First-principles data

InGaZnO4 in a low-density amorphous state at 4.75 g/cm³, In atom (bonded to 5 O; 3.69 Å from the defect) at an O vacancy (charge +2; the missing O was bonded to 1 In, 1 Ga and 1 Zn; nearest metals Ga at 2.1 Å, In at 2.5 Å, Zn at 2.5 Å, In at 3.3 Å and Ga at 3.4 Å) by DFT-r2SCAN (remark: not checked against measurements; a learned potential made the glass; without the cell's charged background, about 0.2 eV higher per unit of positive charge; with the core hole its sign may differ) → initial-state In 1s core-level shift (CLS) from the mean In binding energy in the defect-free film 0.00 eV, initial-state indium 1s core-electron binding energy minus that of the same atom without the defect 0.23 eV
OH⁻ attack on a Ge(OH)3-OGeH3 cluster representing GeO2 with Ge–O bond rupture in aqueous medium, 3 further explicit waters, etchant at 1 mol/L, associative path by PBE0-D3(BJ)/SMD//B3LYP-D4 (remark: this method missed its lab check) → Gibbs free energy of the reactant complex relative to the separated reactants at 25 °C -8.9 kJ/mol, G(TS1) − G(separated reactants) for Ge–O bond formation with H transfer at 25 °C 30.0 kJ/mol, free energy ΔG of the reaction intermediate referenced to infinitely separated reactants (adduct, 25 °C) -3.5 kJ/mol, Gibbs energy at 25 °C of the second transition state, where the germanium–oxygen bond breaks, referenced to infinitely separated reactants 26.8 kJ/mol, G(product complex) − G(separated reactants) at 25 °C 0.0 kJ/mol
NiCl2 + HCOOH → Ni(HCOO)Cl + HCl protolysis transition state in the gas phase, triplet path by ωB97X-D3(BJ) → length of the forming H–Cl bond 1.43 Å, Mayer's bond order for the nascent hydrogen-chlorine bond 0.66
GaN(0001) with 75% OH and 25% H2O on the top-layer Ga sites by r2SCAN on r2SCAN+rVV10 geometries (remark: the slab has an unscreened polarization field; the surface is metastable, as it has a lower form) → surface-normal component of the clamped-ion dielectric tensor at the center of a thin slab 5.4
gas-phase reaction Ru(C2H5)Cp(CO) + Si(NH2)4 → RuH(NHSi(NH2)3)(C2H5)Cp(CO), second reactant: a molecular model of an amino group; surface modeled: silicon nitride by transition-state theory with Eckart tunneling on r2SCAN-D4//ωB97X-D3(BJ) (remark: not checked against measurements) → log₁₀ of the rate coefficient in cm³ molecule⁻¹ s⁻¹ at 100 °C in the high-pressure limit -24.8, log₁₀ of the rate coefficient in cm³ molecule⁻¹ s⁻¹ at 200 °C in the high-pressure limit -22.8, log₁₀ of the rate coefficient in cm³ molecule⁻¹ s⁻¹ at 300 °C in the high-pressure limit -21.5, log₁₀ of the rate coefficient in cm³ molecule⁻¹ s⁻¹ at 400 °C in the high-pressure limit -20.6
Ge, substitutional carbon atom (CGe), neutral by PBEsol (partly with r2SCAN force constants) + T-matrix and Boltzmann transport (remark: the same calculation in r2SCAN missed its lab check; the host's gap nearly or wholly closes in this functional; sensitive to a small gap between the defect's levels) → lattice heat conductivity for 1 × 10¹⁷ defects per cubic centimetre at 300 K 49.9 W/m·K, 300 K lattice thermal conductivity at a defect density of 1E18 cm-3 49.7 W/m·K, lattice thermal conductivity at 300 K for a defect concentration of 1 × 10¹⁹ cm⁻³ 48.4 W/m·K, phononic thermal conductivity at 300 K with 1 × 10²⁰ defects per cubic centimeter 40.3 W/m·K, lattice thermal conductivity at 300 K for a defect concentration of 1 × 10²¹ cm⁻³ 23.7 W/m·K
O at the symmetric [1-210] tilt grain boundary with (10-11) boundary plane in hcp Ru, one solute atom per 0.66 nm² by DFT-PBEsol (remark: only its sign in r2SCAN was checked against measurements) → solute-induced change in the work of separation per solute atom in the Rice-Wang model, solute staying where cleavage leaves it (negative = embrittling) -3.33 eV
SiH3I* → SiH3* + I* on Cu(111) by rev-vdW-DF2 (remark: not checked against measurements) → ΔE of reaction with adsorbates at infinite separation -0.96 eV
the reaction CH3CHC* → CH2CHC* + H* on Si-terminated HfSi(210) (axes b < c < a) by rev-vdW-DF2 (remark: this method missed its lab check) → forward activation barrier from the adsorbed reactant 0.57 eV
a shorted capacitor of polar (Pca21) Hf0.5Zr0.5O2 (111) between Ru(0001) electrodes, 6 cation planes thick, ordered alloy, hcp Ru strained to fit the film, abrupt single-domain model, polarization counted from cubic fluorite, with 1/2 H added for each outermost cation at its top interface, polarized toward the top interface, at the interface that the polarization points toward by r2SCAN+rVV10 (remark: not checked against measurements) → H(film)–Ru(electrode) contacts per unit interface area 4.4 per nm², minimum distance between H in the film and Ru in the electrode 1.66 Å, average H(film)–Ru(electrode) contact distance 1.66 Å, O(film)–Ru(electrode) contacts per unit interface area 6.6 per nm², minimum distance between O in the film and Ru in the electrode 2.06 Å, average O(film)–Ru(electrode) contact distance 2.12 Å
reaction Ir(cyclo[CCHCHCHCH])(C2H4)2* → Ir(C2H4)2* + cyclo[CCHCHCHCH]* on Si-terminated IrSi(011) (axes b < a < c) by RPBE//rev-vdW-DF2 → forward activation barrier from the adsorbed reactant 0.70 eV
S-site-doped 2H-MoS2 (P63/mmc) with an atomic ratio P/(S + P) of 2.08% (7.7×10²⁰ cm⁻³), bulk layered crystal, periodic array of neutral dopants, at the undoped r2SCAN+rVV10 lattice, no spin-orbit coupling by r2SCAN on r2SCAN+rVV10 geometries (remark: not checked against measurements) → VBM position above E_F in the charged, jellium-compensated undoped cell with the same hole count 0.380 eV